DFT results

Task: estimate the DFT (LDA) result for lead on the gallium site in GaTi4GeN2 (space group No. 187) (1 of 4 replaced).
Answer: density of states N(E) averaged over approximately E_F ± 0.4 eV 0.532 states/eV per atom

Q: What does SOGGA give for Nb2B3 (space group C2/c)?
A: The density of states N(E) averaged over approximately E_F ± 0.4 eV is 0.287 states/eV per atom.

Q: What does r2SCAN+D3(BJ) give for Bi2Ti6N (space group No. 164)?
A: The density of states N(E) averaged over approximately E_F ± 0.4 eV is 0.942 states/eV per atom.

Task: estimate the optB88-vdW result for In3Ir5 (space group No. 65).
Answer: density of states N(E) averaged over approximately E_F ± 0.4 eV 0.956 states/eV per atom

Task: estimate the optPBE-vdW result for Ga3CdPd8 (space group No. 1).
Answer: density of states N(E) averaged over approximately E_F ± 0.4 eV 0.316 states/eV per atom

Q: What does DFT (LDA) give for a neutral vacant selenium site (site 3 of 4) in ReWNb2Se8 (space group No. 25) (periodic cell with 24 atoms)?
A: The density of states N(E) averaged over approximately E_F ± 0.4 eV is 0.536 states/eV per atom, the total magnetic moment per cell is 0.005 μB and the maximum local spin moment is 0.001 μB.

Q: What does DFT-r2SCAN give for Fe substituting for Ni in NiAgAl2 (space group P4/mmm) (1 in 8)?
A: The density of states N(E) averaged over approximately E_F ± 0.4 eV is 0.269 states/eV per atom, the spin polarization ratio near the Fermi energy is -3.83 % and the maximum local spin moment is 1.708 μB.

Task: estimate the DFT-HSE06 result for Al6Co11ZnSi12 (space group No. 157).
Answer: density of states N(E) averaged over approximately E_F ± 0.4 eV 0.161 states/eV per atom

Task: estimate the DFT-PBEsol result for SnMnSr3O7 (space group No. 107) (remark: not the ground state).
Answer: density of states N(E) averaged over approximately E_F ± 0.4 eV 0.254 states/eV per atom, spin polarization ratio near the Fermi energy 75.59 % and maximum local spin moment 2.452 μB

Q: What does rev-vdW-DF2 give for PdZrAs (space group No. 157)?
A: The density of states N(E) averaged over approximately E_F ± 0.4 eV is 0.599 states/eV per atom.

Q: What does DFT-PBEsol give for a neutral vacant gold site in In2AuBaGe (space group No. 107) (periodic cell with 25 atoms)?
A: The density of states N(E) averaged over approximately E_F ± 0.4 eV is 0.394 states/eV per atom.

Task: estimate the DFT-r2SCAN result for a neutral vacant scandium site in ZnAg3Sc2Mg2 (space group No. 115) (periodic cell with 32 atoms).
Answer: density of states N(E) averaged over approximately E_F ± 0.4 eV 0.575 states/eV per atom

Q: What does DFT-r2SCAN give for tin on the gallium site in GaPdRhTi (space group No. 119) (1 of 8 replaced)?
A: The density of states N(E) averaged over approximately E_F ± 0.4 eV is 0.576 states/eV per atom.

Task: estimate the DFT-r2SCAN result for zinc on the aluminum site in AlRu4Ta3 (space group No. 123) (1 of 4 replaced).
Answer: density of states N(E) averaged over approximately E_F ± 0.4 eV 0.552 states/eV per atom

Task: estimate the DFT-r2SCAN result for neutral rhodium on the tin site in SnPtRh2 (space group No. 123) (periodic cell with 32 atoms).
Answer: density of states N(E) averaged over approximately E_F ± 0.4 eV 0.896 states/eV per atom

Q: What does DFT-r2SCAN give for magnesium on the silver site in CuAg2SbSe4 (space group No. 121) (1 of 8 replaced)?
A: The density of states N(E) averaged over approximately E_F ± 0.4 eV is 0.286 states/eV per atom.

Task: estimate the v2-sregTM result for Sc3N2 (space group No. 164).
Answer: density of states N(E) averaged over approximately E_F ± 0.4 eV 0.362 states/eV per atom

Q: What does optB86b-vdW give for RuNb2 (space group No. 69) (remark: doubtful: the average over energy may be far from the value at the Fermi level itself, and can even change the other way)?
A: The density of states N(E) averaged over approximately E_F ± 0.4 eV is 0.916 states/eV per atom.

Q: What does DFT-PBEsol give for a neutral vacant selenium site (next to 2 Cr and 1 Mn) in a sheet of MnCrSe4 (periodic cell with 36 atoms)?
A: The density of states N(E) averaged over approximately E_F ± 0.4 eV is 0.489 states/eV per atom, the spin polarization ratio near the Fermi energy is 31.12 %, the total magnetic moment per cell is 31.68 μB and the maximum local spin moment is 3.038 μB.

Q: What does DFT-PBEsol give for Mo3CrC2 (space group No. 42)?
A: The density of states N(E) averaged over approximately E_F ± 0.4 eV is 0.721 states/eV per atom and the ΔE_mix vs. I4/mcm Cr2C and I4/mcm Mo2C is 49.94 meV/atom.

Q: What does DFT-r2SCAN give for a neutral C vacancy in SnSi3C2Ge2 (space group Fmm2) (32-atom cell) (remark: doubtful: the cells may differ in a second way, such as a distortion that only some of them made, so their differences needn't come from the stated change)?
A: The density of states N(E) averaged over approximately E_F ± 0.4 eV is 0.201 states/eV per atom.

Task: estimate the DFT-PBEsol result for gallium on the germanium site in L12 Ni3Ge (space group No. 221) (12.5% Ga doping).
Answer: density of states N(E) averaged over approximately E_F ± 0.4 eV 0.780 states/eV per atom

Q: What does TM give for In3Au6Sb2 (space group No. 14)?
A: The density of states N(E) averaged over approximately E_F ± 0.4 eV is 0.335 states/eV per atom.

Task: estimate the DFT-PBEsol result for a neutral vacant palladium site (11-fold site) in Pd6SrSb4 (space group No. 187) (periodic cell with 33 atoms).
Answer: density of states N(E) averaged over approximately E_F ± 0.4 eV 0.465 states/eV per atom